A Si atom (in Br2Si; bonded to 2 Br, and to O and Ir of the surface) of reacted SiBr4 (split into Br2Si (on Ir and O) and 2 × Br (on Ir)) on (111) surface of iridium with 25% of its fcc hollows occupied by oxygen in a 2×2 superstructure (θ = 0.98 nm⁻²) was studied in PBEsol ΔSCF on r2SCAN+rVV10 geometries (remark: not checked against measurements; other products may be lower), where its shift in Si 2p3/2 core ionisation energy (binding energy plus adsorbate-free surface work function) relative to silicon attached to 4 Br in SiBr4 gas equals -3.13 eV. A Si atom (bonded to 3 Cl and Si; one of 2 alike) of intact adsorbed Si2Cl6 on clean AlN(10-10) surface (θ = 1.08 nm⁻²) was studied in HSE06 ΔSCF on r2SCAN+rVV10 geometries (remark: not checked against measurements; at best metastable, as a reacted form is lower; less sure, as electrons probably drifted into a level that the hole pulls down), where its Si 2p3/2 XPS chemical shift referenced to the Si atom bonded to Si and 3 Cl in the free Si2Cl6 molecule equals -0.34 eV. A Si atom (bonded to 2 N and 2 C) of intact adsorbed SiMe2(NMe2)2 on clean GaAs(110) surface (θ = 0.74 nm⁻²) was studied in r2SCAN ΔSCF on r2SCAN+rVV10 geometries (remark: not checked against measurements), where its Si 2p3/2 XPS peak shift in binding energy, referenced to the Si site bonded to 2 N and 2 C in SiMe2(NMe2)2 gas equals 0.51 eV, its initial-state part of the Si 2p3/2 shift (relative to Si bonded to 2 N and 2 C in gaseous SiMe2(NMe2)2) equals 1.78 eV and its final-state (screening) part of the Si 2p3/2 shift (relative to Si bonded to 2 N and 2 C in gaseous SiMe2(NMe2)2) equals -1.27 eV. A Si atom (bonded to 2 H and 2 N, and to Si of the surface) of intact adsorbed SiH2(NEt2)2 on bare Si(100) in the p(2×2) buckled-dimer reconstruction (θ = 0.42 nm⁻²) was studied in HSE06 ΔSCF on r2SCAN+rVV10 geometries (remark: not checked against measurements; partly dissociated, with a bond stretched by over 18%; at best metastable, as a reacted form is lower), where its Si 2p3/2 BE shift relative to Si with 2 H and 2 N neighbors in free SiH2(NEt2)2 molecules equals -0.67 eV. A Si atom (in a molecule with no bond to the surface; bonded to N and 3 C) of intact adsorbed SiMe3(NEt2) on Ru(0001)-(1×1)-H with H in all fcc hollows (θ = 0.99 nm⁻²) was studied in RPBE ΔSCF on r2SCAN+rVV10 geometries (remark: not checked against measurements; at best metastable, as a reacted form is lower; the hole is probably overscreened in this small cell), where its core-level Si 2p3/2 binding-energy shift (relative to Si bonded to N and 3 C in gaseous SiMe3(NEt2), after adding the adsorbate-free surface's work function) equals -0.67 eV. A Si atom (in C3H7Si; bonded to 3 C, and to 4 Ti of the surface) of reacted SiMe3Cl (split into C3H7Si (on Ti), 2 × H (on Ti) and Cl (on Ti)) on clean Ti(0001) (θ = 0.84 nm⁻²) was studied in RPBE ΔSCF on r2SCAN+rVV10 geometries (remark: not checked against measurements; other products may be lower), where its Si 2p3/2 core-level shift relative to Si bonded to 3 C and Cl in gas-phase SiMe3Cl (adsorbate-free surface's work function added) equals -2.49 eV. A Si atom (bonded to 3 H and N, and to O and Hf of the surface) of intact adsorbed trisilylamine on bare (001) surface of monoclinic HfO2 (θ = 0.95 nm⁻²) was studied in r2SCAN ΔSCF on r2SCAN+rVV10 geometries (remark: not checked against measurements; the surface is metastable, as it has a lower form; at best metastable, as a reacted form is lower; a bond of the surface opens), where its shift in Si 2p3/2 binding energy from that of Si bonded to 3 H and N in SiH3(NSi2H6) vapor equals 0.12 eV, its initial-state Si 2p3/2 CLS vs. Si bonded to 3 H and N in gas-phase SiH3(NSi2H6) equals 1.74 eV and its ΔEFS(Si 2p3/2) vs. Si(3 H, N) in SiH3(NSi2H6)(g) equals -1.62 eV. Within RPBE ΔSCF on r2SCAN+rVV10 geometries, a Si atom (in Cl5Si2; bonded to 2 Cl and Si, and to 2 Cu of the surface) of reacted Si2Cl6 (split into Cl5Si2 (on Cu) and Cl (on Cu)) on clean Cu(100) (θ = 0.99 nm⁻²) (remark: not checked against measurements; other products may be lower) is found to have an EB(Si 2p3/2) + Φ(adsorbate-free surface) − EB(Si 2p3/2, Si bonded to 3 Cl and Si in Si2Cl6 gas) of -3.63 eV. A Si atom (bonded to 2 Cl, and to 2 Si of the surface) of intact adsorbed SiCl2 on pristine (010) facet of Pnma NiSi (smallest lattice constant b) (θ = 0.89 nm⁻²) was studied in RPBE ΔSCF on r2SCAN+rVV10 geometries (remark: not checked against measurements; the thin slab distorts; the surface is metastable, as it has a lower form; at best metastable, as a reacted form is lower), where its shift in Si 2p3/2 core ionisation energy (binding energy plus adsorbate-free surface work function) relative to silicon attached to 2 Cl in SiCl2 gas equals -3.84 eV. A Si atom (in H8NSi3; bonded to 3 H and N; one of 2 alike) of the adsorbed product of the step N-H* + SiH3(NSi2H6) → N-SiH2(NSi2H6)* + H2 on β-Si3N4 (0001) with surface densities of 6.0 nm⁻² for NH2 and 6.0 nm⁻² for NH (θ = 0.67 nm⁻²) was studied in HSE06 ΔSCF on r2SCAN+rVV10 geometries (remark: not checked against measurements; the product may have lower forms), where its shift in Si 2p3/2 binding energy from that of Si bonded to 3 H and N in SiH3(NSi2H6) vapor equals -1.45 eV. Within PBEsol ΔSCF on r2SCAN+rVV10 geometries, a Si atom (bonded to 3 Cl and Si) of intact adsorbed Si2Cl6 on bare Ge(100) in the p(2×2) buckled-dimer reconstruction (θ = 0.78 nm⁻²) (remark: not checked against measurements; at best metastable, as a reacted form is lower) is found to have a Si 2p3/2 XPS chemical shift referenced to the Si atom bonded to Si and 3 Cl in the free Si2Cl6 molecule of -2.50 eV. A Si atom (bonded to 3 H and Si, and to O of the surface) of intact adsorbed Si2H6 on hydroxylated wurtzite ZnO(0001) (5.6 bridging OH/nm²) (θ = 0.92 nm⁻²) was studied in PBEsol ΔSCF on r2SCAN+rVV10 geometries (remark: not checked against measurements; the slab has an unscreened polarization field; at best metastable, as a reacted form is lower; a bond of the surface opens), where its Si 2p3/2 XPS chemical shift referenced to the Si atom bonded to Si and 3 H in the free Si2H6 molecule equals -2.52 eV. Within HSE06 ΔSCF on r2SCAN+rVV10 geometries, a Si atom (bonded to 3 O and C, and to O of the surface) of intact adsorbed Si(nPr)(OMe)3 on hydroxylated anatase TiO2(001), with 4.7 terminal OH per nm² (coverage 0.78 per nm²) (remark: not checked against measurements; the real surface's full reconstruction is left out) is found to have a core-level Si 2p3/2 binding-energy shift (relative to Si bonded to 3 O and C in gaseous Si(nPr)(OMe)3) of 0.33 eV. Within PBEsol ΔSCF on r2SCAN+rVV10 geometries, a Si atom (in C3H9Si; bonded to 3 C, and to O of the surface) of reacted SiMe3Cl (split into C3H9Si (on O) and Cl (on Zr)) on bare monoclinic ZrO2(001) (coverage 0.93 per nm²) (remark: not checked against measurements; the surface is metastable, as it has a lower form; other products may be lower) is found to have a ΔEB(Si 2p3/2) relative to Si bound to one Cl and 3 C in gaseous (CH3)3SiCl of -0.90 eV. Within PBEsol ΔSCF on r2SCAN+rVV10 geometries, a Si atom (bonded to 3 C and Cl) of intact adsorbed SiMe3Cl on bare hexagonal La2O3(0001) (coverage 0.83 per nm²) (remark: not checked against measurements; at best metastable, as a reacted form is lower; a little less sure, as it converged slowly) is found to have a ΔEB(Si 2p3/2) relative to Si bound to one Cl and 3 C in gaseous (CH3)3SiCl of -0.57 eV. Within r2SCAN ΔSCF on r2SCAN+rVV10 geometries, a Si atom (bonded to H and 3 Cl) of intact adsorbed SiHCl3 on amorphous Al2O3 with a surface fluorine density of 7.2 nm⁻² (θ = 0.90 nm⁻²) (remark: not checked against measurements; one small patch, and a learned potential made the glass; the surface is metastable, as it has a lower form; at best metastable, as a reacted form is lower) is found to have a Si 2p3/2 CLS (ref. Si bonded to H and 3 Cl in SiHCl3 gas) of 0.10 eV, an initial-state part of the Si 2p3/2 BE shift, referenced to Si bonded to H and 3 Cl in gaseous SiHCl3 of 0.90 eV and a final-state relaxation contribution to the Si 2p3/2 core-level binding-energy shift vs. gaseous SiHCl3 (Si bonded to H and 3 Cl) of -0.80 eV. Within r2SCAN ΔSCF on r2SCAN+rVV10 geometries, a Si atom (bonded to H and Cl, and to 3 Mo of the surface) of intact adsorbed SiH3Cl on clean Mo(110) (θ = 0.89 nm⁻²) (remark: not checked against measurements; at best metastable, as a reacted form is lower) is found to have a vacuum-referenced Si 2p3/2 BE shift (adsorbate-free substrate's work function added) from the gas-phase SiH3Cl value for Si with bonds to 3 H and Cl of -2.71 eV, an initial-state part of the Si 2p3/2 shift (relative to Si bonded to 3 H and Cl in gaseous SiH3Cl, after adding the adsorbate-free surface's work function) of 0.80 eV and a final-state (screening) part of the Si 2p3/2 shift (relative to Si bonded to 3 H and Cl in gaseous SiH3Cl, after adding the adsorbate-free surface's work function) of -3.51 eV. Within CCSD(T) with a fixed core hole on r2SCAN+rVV10 geometries, a Si atom (bonded to 3 H and Cl) of gaseous chlorosilane (SiH3Cl) (isolated-molecule calculation) is found to have a Si 2p3/2 binding energy shift relative to Si bonded to 4 H in gas-phase SiH4 of 0.91 eV.